According to LDA, ScNbSe4 (P-6m2, no. 187) (-2.4% (0001) biaxial strain) has a density of states N(E) averaged over approximately EF ± 0.2 eV of 0.945 states/eV per atom.
According to rSCAN, Pd3Cu (Cmmm, no. 65) has a density of states N(E) averaged over approximately EF ± 0.2 eV of 1.024 states/eV per atom and an average electron speed at the Fermi level of 3.538 10⁵ m/s.